DFT results

We ran PET-OMat-S (machine-learned potential) on ZrHf3Si3Ge (space group Pm) and found that its volume per atom is 17.6 Å^3/atom.
When V2MoSe6 (space group P-1) (P-1 order) is calculated with rVV10, the volume per atom is 21.1 Å^3/atom.